Computed values

Crystal & Space group & System & Method & Lowest zone-center optical phonon frequency (negative if imaginary) [cm⁻¹] \\
\hline
ordered AlP0.5Sb0.5 & Pmc2_1 & +1.2% uniaxial strain along [001] & r²SCAN+D3(BJ)-ATM & 58.54 \\